Within r2SCAN+rVV10, Dy4Sb3 in I-43d is found to have a volume of 27.0 Å^3/atom.
Within r2SCAN+rVV10, SnSrRbSe3 in Cmcm, orthorhombic is found to have a Re(ε) at 633 nm of 4.3 and an ε2 at 633 nm of 0.52.
Within r²SCAN, Cr2TiTe4 in Cm is found to have a Cr 3d PDOS at EF (states/eV/Cr atom) of 0.37, a Ti 3d PDOS at EF (states/eV/Ti atom) of 0.98, a Te 5s PDOS at EF (states/eV/Te atom) of 0.022 and a Te 5p PDOS at EF (states/eV/Te atom) of 0.13.
Ag5SF2 in Cm, monoclinic was studied in r²SCAN, where its bulk elastic modulus equals 73 GPa.